Simulation summary

Crystal; Space group; Functional; Remark; Heat of formation [eV/atom]
GeSn3Si2N8; Pm; PW91; doubtful: it includes the strain energy of another functional's geometry; -0.11